crystal, method, remark, result
"a-Se-Ge-Te (10 at.% Ge and 10 at.% Te, balance Se)", r²SCAN+rVV10, a learned potential made the glass; this method failed its lab check; its conductivities tend to be low, Allen-Feldman thermal conductivity (600 K) 0.129 W/(m K)
a-Te0.85Ge0.1As0.05, r²SCAN+rVV10, a learned potential made the glass; this method failed its lab check; its conductivities tend to be low, Allen-Feldman thermal conductivity (600 K) 0.126 W/(m K)
"amorphous aluminum hafnium silicon lanthanum oxynitride (Hf/(Al+Hf+Si+La) = 0.13, Si/(Al+Hf+Si+La) = 0.09, La/(Al+Hf+Si+La) = 0.08, N/(N+O) = 0.07)", r²SCAN+rVV10, a learned potential made the glass; this method failed its lab check; its conductivities tend to be low, Allen-Feldman thermal conductivity (100 K) 0.402 W/(m K); Allen-Feldman thermal conductivity (150 K) 0.622 W/(m K); Allen-Feldman thermal conductivity (200 K) 0.794 W/(m K); Allen-Feldman thermal conductivity (250 K) 0.923 W/(m K); Allen-Feldman thermal conductivity (400 K) 1.14 W/(m K); Allen-Feldman thermal conductivity (500 K) 1.21 W/(m K)
a-Al0.57Bi0.43O1.5, r²SCAN+rVV10, a learned potential made the glass; this method failed its lab check; its conductivities tend to be low, Allen-Feldman thermal conductivity (100 K) 0.316 W/(m K); Allen-Feldman thermal conductivity (150 K) 0.453 W/(m K); Allen-Feldman thermal conductivity (200 K) 0.553 W/(m K); Allen-Feldman thermal conductivity (250 K) 0.625 W/(m K); Allen-Feldman thermal conductivity (400 K) 0.741 W/(m K); Allen-Feldman thermal conductivity (500 K) 0.778 W/(m K)
"amorphous boron-carbon-nitrogen-hydrogen (38 at.% B, 31 at.% C, 20 at.% N and 11 at.% H, 3.148 g/cc)", r²SCAN+rVV10, a learned potential made the glass; the glass is under strong stress; this method failed its lab check; its conductivities tend to be low, Allen-Feldman thermal conductivity (600 K) 3.22 W/(m K)
amorphous Mg38Al31Si31 oxide, r²SCAN+rVV10, a learned potential made the glass; this method failed its lab check; its conductivities tend to be low, Allen-Feldman thermal conductivity (600 K) 1.41 W/(m K)
"a-C-Si (49 at.% Si, balance C, 2.469 g/cc)", r²SCAN+rVV10, a learned potential made the glass; the glass is under strong stress; this method failed its lab check; its conductivities tend to be low, Allen-Feldman thermal conductivity (600 K) 1.40 W/(m K)
a-Ti0.47Zn0.34Nb0.19O1.75, r²SCAN+rVV10, a learned potential made the glass; this method failed its lab check; its conductivities tend to be low, Allen-Feldman thermal conductivity (100 K) 0.486 W/(m K); Allen-Feldman thermal conductivity (150 K) 0.685 W/(m K); Allen-Feldman thermal conductivity (200 K) 0.828 W/(m K); Allen-Feldman thermal conductivity (250 K) 0.929 W/(m K); Allen-Feldman thermal conductivity (400 K) 1.09 W/(m K); Allen-Feldman thermal conductivity (500 K) 1.14 W/(m K)
a-Ba0.36Al0.35Hf0.29O1.47, r²SCAN+rVV10, a learned potential made the glass; this method failed its lab check; its conductivities tend to be low, Allen-Feldman thermal conductivity (600 K) 0.625 W/(m K)
"amorphous ZrO2–La2O3–TiO2–SiO2 (60.9 mol% ZrO2, 14.9 mol% La2O3, 13.8 mol% TiO2, 10.3 mol% SiO2)", r²SCAN+rVV10, a learned potential made the glass; this method failed its lab check; its conductivities tend to be low, Allen-Feldman thermal conductivity (600 K) 0.998 W/(m K)
a-Nb0.6Ti0.19Hf0.13Zr0.08O2.3, r²SCAN+rVV10, a learned potential made the glass; this method failed its lab check; its conductivities tend to be low, Allen-Feldman thermal conductivity (600 K) 1.01 W/(m K)
"an amorphous solid of 50.0% As, 50.0% Se by atoms", r²SCAN+rVV10, a learned potential made the glass; this method failed its lab check; its conductivities tend to be low, Allen-Feldman thermal conductivity (600 K) 0.151 W/(m K)
a-In0.72Si0.22Ge0.06O1.64, r²SCAN+rVV10, a learned potential made the glass; this method failed its lab check; its conductivities tend to be low, Allen-Feldman thermal conductivity (100 K) 0.393 W/(m K); Allen-Feldman thermal conductivity (150 K) 0.507 W/(m K); Allen-Feldman thermal conductivity (200 K) 0.581 W/(m K); Allen-Feldman thermal conductivity (250 K) 0.631 W/(m K); Allen-Feldman thermal conductivity (400 K) 0.710 W/(m K); Allen-Feldman thermal conductivity (500 K) 0.734 W/(m K)
a-Hf0.36La0.26Si0.26Ti0.12O1.87, r²SCAN+rVV10, a learned potential made the glass; this method failed its lab check; its conductivities tend to be low, Allen-Feldman thermal conductivity (600 K) 0.793 W/(m K)
a-Ta0.54Nb0.46O2.5, r²SCAN+rVV10, a learned potential made the glass; the cells have voids; this method failed its lab check; its conductivities tend to be low, Allen-Feldman thermal conductivity (100 K) 0.336 W/(m K); Allen-Feldman thermal conductivity (150 K) 0.452 W/(m K); Allen-Feldman thermal conductivity (200 K) 0.535 W/(m K); Allen-Feldman thermal conductivity (250 K) 0.595 W/(m K); Allen-Feldman thermal conductivity (400 K) 0.699 W/(m K); Allen-Feldman thermal conductivity (500 K) 0.734 W/(m K)
amorphous Si71K29 oxide, r²SCAN+rVV10, a learned potential made the glass; this method failed its lab check; its conductivities tend to be low, Allen-Feldman thermal conductivity (600 K) 0.766 W/(m K)
amorphous Nb19Ti12Ta6Te63 oxide, r²SCAN+rVV10, a learned potential made the glass; this method failed its lab check; its conductivities tend to be low, Allen-Feldman thermal conductivity (100 K) 0.340 W/(m K); Allen-Feldman thermal conductivity (150 K) 0.451 W/(m K); Allen-Feldman thermal conductivity (200 K) 0.529 W/(m K); Allen-Feldman thermal conductivity (250 K) 0.585 W/(m K); Allen-Feldman thermal conductivity (400 K) 0.677 W/(m K); Allen-Feldman thermal conductivity (500 K) 0.707 W/(m K)
a-Zn0.62Ga0.38O1.19, r²SCAN+rVV10, a learned potential made the glass; this method failed its lab check; its conductivities tend to be low, Allen-Feldman thermal conductivity (100 K) 0.481 W/(m K); Allen-Feldman thermal conductivity (150 K) 0.613 W/(m K); Allen-Feldman thermal conductivity (200 K) 0.698 W/(m K); Allen-Feldman thermal conductivity (250 K) 0.756 W/(m K); Allen-Feldman thermal conductivity (400 K) 0.843 W/(m K); Allen-Feldman thermal conductivity (500 K) 0.869 W/(m K)
a-Ta0.4Zr0.4Ge0.2O2.2, r²SCAN+rVV10, a learned potential made the glass; this method failed its lab check; its conductivities tend to be low, Allen-Feldman thermal conductivity (600 K) 0.929 W/(m K)
"a-Si-N (34 at.% N, balance Si, 3.3 g/cc)", r²SCAN+rVV10, a learned potential made the glass; the glass is under strong stress; this method failed its lab check; its conductivities tend to be low, Allen-Feldman thermal conductivity (100 K) 0.481 W/(m K); Allen-Feldman thermal conductivity (150 K) 0.717 W/(m K); Allen-Feldman thermal conductivity (200 K) 0.874 W/(m K); Allen-Feldman thermal conductivity (250 K) 0.979 W/(m K); Allen-Feldman thermal conductivity (400 K) 1.14 W/(m K); Allen-Feldman thermal conductivity (500 K) 1.18 W/(m K)
"a-Ge-Te (50 at.% Te, balance Ge)", r²SCAN+rVV10, a learned potential made the glass; this method failed its lab check; its conductivities tend to be low, Allen-Feldman thermal conductivity (100 K) 0.161 W/(m K); Allen-Feldman thermal conductivity (150 K) 0.169 W/(m K); Allen-Feldman thermal conductivity (200 K) 0.172 W/(m K); Allen-Feldman thermal conductivity (250 K) 0.173 W/(m K); Allen-Feldman thermal conductivity (400 K) 0.175 W/(m K); Allen-Feldman thermal conductivity (500 K) 0.176 W/(m K)
a-Te0.64Ga0.3As0.06, r²SCAN+rVV10, a learned potential made the glass; this method failed its lab check; its conductivities tend to be low, Allen-Feldman thermal conductivity (100 K) 0.133 W/(m K); Allen-Feldman thermal conductivity (150 K) 0.139 W/(m K); Allen-Feldman thermal conductivity (200 K) 0.141 W/(m K); Allen-Feldman thermal conductivity (250 K) 0.143 W/(m K); Allen-Feldman thermal conductivity (400 K) 0.144 W/(m K); Allen-Feldman thermal conductivity (500 K) 0.144 W/(m K)
a-Al0.64La0.18Y0.18O1.5, r²SCAN+rVV10, a learned potential made the glass; this method failed its lab check; its conductivities tend to be low, Allen-Feldman thermal conductivity (600 K) 1.10 W/(m K)
a-Sn0.64In0.36Ox, r²SCAN+rVV10, a learned potential made the glass; this method failed its lab check; its conductivities tend to be low, Allen-Feldman thermal conductivity (600 K) 0.893 W/(m K)